DFT results

DFT-r2SCAN run on PdPt4Ti5 (P4/mmm, tetragonal), neutral Ti vacancy (site 2 of 3), 40-atom supercell, elemental reference states finished: formation energy = 2.26 eV
DFT-PBEsol run on Hf6HgBi2 (P-62m) finished: density of states within about 0.4 eV of the Fermi level = 0.554 states/eV per atom
DFT-PBEsol run on Zr2CS MAX phase (11-20) surface, d_slab = 8.5 Å finished: surface energy = 2.48 J/m²
DFT-PBEsol run on CeP2 (P21/c) finished: shortest distance between two atoms = 2.232 Å
DFT (LDA) run on GaNi4Pt4, (100) thin film, thickness ≈ 8 Å, indices referred to the ordered cell, Co substituted for the outermost Ni finished: work function = 4.84 eV
TPSS run on Al2Mg2CaN4 (Cm, monoclinic), neutral Al vacancy (site 2 of 2), 27-atom supercell finished: net spin moment of the cell = 2.999 μB, largest spin moment on one atom = 0.472 μB
DFT-r2SCAN run on ordered K1.75Na0.25O (Imm2, orthorhombic) finished: energy of mixing from K2O and Na2O in the P42/mnm structure = 11.80 meV/atom
DFT-PBEsol run on Rb2Zn3O4 (C2/c), neutral Zn vacancy (site 2 of 2), 36-atom cell, from the pure elements finished: formation energy = 4.80 eV